With PET-OMat-S (machine-learned potential), we obtain for Mg4PtPdGe2 [P-6m2] a shear modulus (Hill average) of 43.64 GPa, a Young's modulus (Hill average) of 111.2 GPa, an elastic constant C11 of 165.6 GPa, an elastic constant C12 of 84.98 GPa, an elastic constant C13 of 32.38 GPa and an elastic constant C33 of 128.8 GPa.

Calculations on Y3PtLi2 intermetallic [P-3m1, No. 164] with SevenNet-0 (machine-learned potential) yield a shear modulus (Hill average) of 14.03 GPa, a Young's modulus (Hill average) of 38.64 GPa, an elastic constant C11 of 72.28 GPa, an elastic constant C12 of 50.74 GPa, an elastic constant C13 of 39.70 GPa and an elastic constant C33 of 67.63 GPa.

With PET-OMat-S (machine-learned potential), we obtain for CoNiAl2 intermetallic [Fm-3m, No. 225] a shear modulus (Hill average) of 65.52 GPa, a Young's modulus (Hill average) of 173.1 GPa, an elastic constant C11 of 192.9 GPa, an elastic constant C12 of 144.8 GPa, an elastic constant C44 of 124.6 GPa and a Poisson's ratio (Hill average) of 0.321.

Calculations on Hf3TiP4 (hafnium titanium phosphide) [P2/c, No. 13] with MACE-MPA-0 (machine-learned potential) yield a shear modulus (Hill average) of 77.69 GPa, a Young's modulus (Hill average) of 194.2 GPa, an energy relative to the P-6m2 structure of 26.20 meV/atom, a Poisson's ratio (Hill average) of 0.250, a longitudinal speed of sound in a polycrystal of 5.202 km/s and a transverse speed of sound in a polycrystal of 3.005 km/s.

With rVV10, we obtain for C6H17BiN2O5 [P-1, No. 2] a shear modulus (Hill average) of 5.92 GPa, a Young's modulus (Hill average) of 15.73 GPa and a Poisson's ratio (Hill average) of 0.329.

Calculations on Al8Ga4PtCuY2 [I4/mmm, No. 139] with SevenNet-l3i5 (machine-learned potential) yield a shear modulus (Hill average) of 20.83 GPa, a Young's modulus (Hill average) of 58.19 GPa, an elastic constant C11 of 120.8 GPa, an elastic constant C12 of 75.41 GPa, an elastic constant C13 of 82.78 GPa and an elastic constant C33 of 123.6 GPa.

Calculations on Ta2Co5NiAl4 intermetallic [I4/mmm, No. 139] with PET-OMat-S (machine-learned potential) yield a shear modulus (Hill average) of 84.55 GPa, a Young's modulus (Hill average) of 219.8 GPa, an elastic constant C11 of 298.8 GPa, an elastic constant C12 of 102.9 GPa, an elastic constant C13 of 144.9 GPa and an elastic constant C33 of 265.5 GPa.

Calculations on TaHg3 intermetallic [P-6m2, No. 187] (with the lattice vectors of TaAu3) with PET-OMat-S (machine-learned potential) yield a shear modulus (Hill average) of 46.51 GPa, a Young's modulus (Hill average) of 129.5 GPa, an elastic constant C11 of 238.7 GPa, an elastic constant C12 of 178.7 GPa, an elastic constant C13 of 167.2 GPa and an elastic constant C33 of 317.6 GPa.

With PET-OMat-S (machine-learned potential), we obtain for SnSi6C3Ge4 [Cm, No. 8] a shear modulus (Hill average) of 40.40 GPa, a Young's modulus (Hill average) of 98.86 GPa, a Poisson's ratio (Hill average) of 0.224, a longitudinal speed of sound in a polycrystal of 5.111 km/s, a transverse speed of sound in a polycrystal of 3.050 km/s and an elastic Debye temperature of 392.7 K.

Calculations on potassium acid fluoride [C2/m, No. 12] (with the lattice vectors of TlHF2) with SevenNet-0 (machine-learned potential) yield a shear modulus (Hill average) of 6.62 GPa, a Young's modulus (Hill average) of 16.25 GPa, an elastic constant C11 of 19.13 GPa, an elastic constant C12 of 3.39 GPa, an elastic constant C13 of 4.95 GPa and an elastic constant C33 of 25.67 GPa.

Calculations on NbSrNO2 [P4mm, No. 99] with PET-MAD-S 1.6 (machine-learned potential) yield a shear modulus (Hill average) of 60.76 GPa, a Young's modulus (Hill average) of 152.7 GPa, an energy relative to the Ima2 structure of 8.190 meV/atom, a Poisson's ratio (Hill average) of 0.257, a longitudinal speed of sound in a polycrystal of 5.851 km/s and a transverse speed of sound in a polycrystal of 3.347 km/s.

Calculations on Mo6W5Ru intermetallic [Immm, No. 71] with PET-OMat-S (machine-learned potential) yield a shear modulus (Hill average) of 123.0 GPa, a Young's modulus (Hill average) of 319.8 GPa, a Poisson's ratio (Hill average) of 0.300, a longitudinal speed of sound in a polycrystal of 5.553 km/s, a transverse speed of sound in a polycrystal of 2.966 km/s and an elastic Debye temperature of 393.1 K.

Calculations on Ru2BiO6 [P-31m] with SevenNet-0 (machine-learned potential) yield a shear modulus (Hill average) of 24.49 GPa, a Young's modulus (Hill average) of 68.02 GPa, an elastic constant C11 of 164.1 GPa, an elastic constant C12 of 116.6 GPa, an elastic constant C13 of 81.09 GPa and an elastic constant C33 of 97.36 GPa.

With r2SCAN, we obtain for Al2In2SrBaTe8 [P422, No. 89] a shear modulus (Hill average) of 13.46 GPa, a Young's modulus (Hill average) of 33.82 GPa, an elastic constant C11 of 35.96 GPa, an elastic constant C12 of 15.68 GPa and an elastic constant C13 of 12.22 GPa.

With PET-OMat-S (machine-learned potential), we obtain for ZnMg3STe3 [R3m, No. 160] a shear modulus (Hill average) of 15.36 GPa, a Young's modulus (Hill average) of 40.73 GPa, an elastic constant C11 of 63.45 GPa, an elastic constant C12 of 28.83 GPa, an elastic constant C13 of 23.14 GPa and an elastic constant C33 of 73.60 GPa.

With PET-OMat-S (machine-learned potential), we obtain for Co3PdNi4 intermetallic [Cm, No. 8] a shear modulus (Hill average) of 89.55 GPa, a Young's modulus (Hill average) of 228.8 GPa, a Poisson's ratio (Hill average) of 0.278, a longitudinal speed of sound in a polycrystal of 5.562 km/s, a transverse speed of sound in a polycrystal of 3.087 km/s and an elastic Debye temperature of 454.3 K.